Simulation summary

formula  space group  case  method  result
SiTe  Cmc21  -  perturbation theory (r2SCAN)  clamped-ion permittivity ε∞ used for AMSET transport calculations 10.7
S2SeZn3  Fdd2  -  perturbation theory (r2SCAN)  clamped-ion permittivity ε∞ used for AMSET transport calculations 5.7
ilmenite-type CuO3V  R-3  temperature: 300, carriers: holes, doping: 19  r2SCAN+U  clamped-ion permittivity ε∞ used for AMSET transport calculations 11.8; AMSET input static dielectric constant ε0 30.0; polar phonon effective energy ħω_eff 50 meV; P-wave modulus M as provided to AMSET 188 GPa
SrLaO2Br  Cmcm  -  perturbation theory (r2SCAN)  clamped-ion permittivity ε∞ used for AMSET transport calculations 3.6
AgLaOTe  P4/nmm  temperature: 900, bands: hse06, carriers: holes, doping: 19  perturbation theory (r2SCAN)  clamped-ion permittivity ε∞ used for AMSET transport calculations 7.5
Cd3BeS4  I-42m  -  perturbation theory (r2SCAN)  clamped-ion permittivity ε∞ used for AMSET transport calculations 5.4
Al2MoO6  P4_2/mnm  -  perturbation theory (r2SCAN)  clamped-ion permittivity ε∞ used for AMSET transport calculations 5.2
BeHgSe2  I-42d  temperature: 300, bands: hse06, carriers: electrons, doping: 19  perturbation theory (r2SCAN)  clamped-ion permittivity ε∞ used for AMSET transport calculations 7.9